Calculated properties

SnCdP2 chalcopyrite (+2% biaxial strain in the (100) plane, other dimensions held) was studied in HSE06 hybrid DFT, where its average nearest-neighbor distance equals 2.564 Å, its shortest P–X distance (X in the first shell) equals 2.544 Å and its maximum distance from P to its first-shell neighbors equals 2.621 Å.
Zr8In4Cd3Ga intermetallic (I4/mmm) (-1.5% uniaxial strain along [001], other dimensions held) was studied in r2SCAN meta-GGA, where its average nearest-neighbor distance equals 3.048 Å, its shortest In–X distance (X in the first shell) equals 3.106 Å and its maximum distance from In to its first-shell neighbors equals 3.141 Å.
Within r2SCAN meta-GGA, HfZn3Ga3 (R-3m) (-1.5% biaxial strain in the (0001) plane, other dimensions held) is found to have an average nearest-neighbor distance of 2.710 Å, a shortest Hf–X distance (X in the first shell) of 2.710 Å and a maximum distance from Hf to its first-shell neighbors of 2.834 Å.
Ti2Tl3 intermetallic (Fdd2) (+2.4% shear strain between [001] and [010]) was studied in r2SCAN meta-GGA, where its average nearest-neighbor distance equals 2.914 Å, its shortest Tl–X distance (X in the first shell) equals 2.899 Å and its maximum distance from Tl to its first-shell neighbors equals 3.450 Å.